DFT results

HSE gives a (100)-oriented surface of RhBiS (P2₁3, #198) (outermost layer BiS, subsurface Rh, from the bulk band edges) an E_vac − E_VBM of 5.07 eV.

HSE predicts that the (110) surface of K2AlF5 (P4/mmm) (ending in half a plane of K over F, from the bulk band edges) has an E_vac − E_VBM of 7.06 eV.

HSE predicts that the (100) surface of BaAg2GeS4 (I-42m) (ending in 2 S over BaAg2Ge, from the bulk band edges) has an E_vac − E_VBM of 5.56 eV.

r²SCAN predicts that a (210)-oriented surface of InLaF₆ (Fm-3m, #225) (outermost layer F, subsurface F, F, LaInF₂ and F, from the bulk band edges) has an E_vac − E_VBM of 10.78 eV.

r2SCAN+rVV10 predicts that a (010)-oriented surface of ZnMgSe₂ (Pmn2₁, #31) (outermost layer MgSe, subsurface MgSe, from the bulk band edges) has an E_vac − E_VBM of 6.19 eV.

r2SCAN+rVV10 gives the (20-1) surface of SbSe2 (C2/m) (ending in Se over Se and Sb, from the bulk band edges) an E_vac − E_VBM of 5.24 eV.

HSE gives a (1-12)-oriented surface of C₂H₅CdN₃O₅S (P-1, #2) (outermost layer O, subsurface HO, from the bulk band edges) an E_vac − E_VBM of 8.03 eV.

r²SCAN gives a (110)-oriented surface of VNa₃OS₃ (Cmc2₁, #36) (outermost layer NaS, subsurface Na, from the bulk band edges) an E_vac − E_VBM of 5.65 eV.

HSE gives the (100) surface of CaBiO2F (P21/m) (ending in F over CaBi, from the bulk band edges) an E_vac − E_VBM of 6.31 eV.

HSE predicts that a (010)-oriented surface of SnCoLi₂S₄ (Pc, #7) (outermost layer S, subsurface LiCoS, from the bulk band edges) has an E_vac − E_VBM of 6.70 eV.

r2SCAN+rVV10 gives a (110)-oriented surface of SnMgAsP (Cc, #9) (outermost layer a half layer of As, subsurface Mg, As and Sn, from the bulk band edges) an E_vac − E_VBM of 4.70 eV.

HSE predicts that a (10-1)-oriented surface of GaNaH₃BP₂O₁₀ (C2/c, #15) (outermost layer a half layer of O, subsurface P, HO, O, a half layer of O and O, from the bulk band edges) has an E_vac − E_VBM of 11.27 eV.